Computed values

1. alpha-cristobalite SiO2(101) with 4.9 surface Si-H sites/nm², reaction Si-H* + BuSH → Si-SBu* + H2 (BuSH = butanethiol), cell footprint 1.63 nm²: rev-vdW-DF2//r2SCAN+rVV10 (remark: not checked against measurements) reaction energy from the separated reactants to the adsorbed products -0.75 eV, reaction energy from the separated reactants to the separated products -0.71 eV, E_des of the gaseous product 0.04 eV
2. low-density a-InGaZnO4 model with ρ = 5.24 g·cm⁻³, O atom (neighbours Ga at 1.87 Å (which has 4 O), In at 2.06 Å (4 O), Zn at 2.14 Å (4 O); 2.46 Å from the defect) at an O vacancy (charge +2; the missing O was bonded to 2 Ga and 1 Zn; nearest metals Zn at 1.7 Å, Ga at 2.6 Å, Ga at 2.8 Å, Ga at 3.6 Å and Ga at 3.7 Å): LAK on r2SCAN geometries (remark: such values missed their lab check; a learned potential made the glass; includes a lasting rearrangement of the glass) ¹⁷O quadrupole coupling C_Q (eQV_zz/h) 6.61 MHz, quadrupolar asymmetry 0.27
3. dissociation of cyclo[CH2CH2CHCHCH]* into CpH* and H* on the Ru(0001) surface: rev-vdW-DF2 (remark: this method missed its lab check) activation energy from the adsorbed reactant 0.32 eV